DFT results

* Hf₂ZrTiS₈ (Pm): vdW-DF (remark: doubtful: the cell and its end members may not have kept one structure) energy of mixing from HfZrS4 and HfTiS4 in the P2/m structure 6.061 meV/atom